## MgTeO4 (P2/c), N on O's site, site 4g at 0.28 0.4 0.07, in equilibrium with the phases into which the crystal would decompose
r2SCAN with HSE06 band edges results
remark: further charges may be stable
formation energy (charge 0, Fermi level at VBM): 4.30 eV
formation energy (charge -1, Fermi level at VBM): 6.70 eV

## BaPtCl6 (C2/c, #15), Cl self-interstitial, μi fixed by the host's decomposition phases
r2SCAN+rVV10 with HSE06 band edges results
formation energy (charge +1, Fermi level at VBM): 0.43 eV
formation energy (charge 0, Fermi level at VBM): 2.20 eV
formation energy (charge -1, Fermi level at VBM): 4.34 eV

## Ba2BiInSe5 (Cmc21), Ba vacancy, site 4a at 0 0.13 0.37, in the growth that favours it most
r2SCAN+rVV10 with HSE06 band edges results
remark: further charges may be stable
formation energy (charge +4, Fermi level at VBM): 1.17 eV
formation energy (charge +2, Fermi level at VBM): 0.74 eV
formation energy (charge +1, Fermi level at VBM): 2.05 eV
formation energy (charge 0, Fermi level at VBM): 1.83 eV
formation energy (charge -2, Fermi level at VBM): 2.77 eV

## La2ScAlO6 (P21/c, #14), Mg substituting for La, in the growth environment that most promotes this defect
r2SCAN with HSE06 band edges results
formation energy (charge +1, Fermi level at VBM): 2.07 eV
formation energy (charge 0, Fermi level at VBM): 2.81 eV
formation energy (charge -1, Fermi level at VBM): 3.64 eV